compound, symmetry, method, shear modulus [GPa], Young's modulus [GPa]
MgV2O6, Pbca, r²SCAN+U, 34, 86
HfZr2N4, Cmcm, DFT (r2SCAN), 119, 305
Sc5Ti4N7, C2/m, DFT (r2SCAN), 142, 342
Cs2NaAlAs2, Ibam, r²SCAN+rVV10, 14, 36
Y5Rh2Bi, I4/mcm, DFT (r2SCAN), 18, 50
LiCd2AlTe4, Pmn21, r²SCAN+rVV10, 14, 36
InGaI3, R-3, r²SCAN+rVV10, 3, 8
Sc2(NH2)F5, C2, DFT (r2SCAN), 28, 62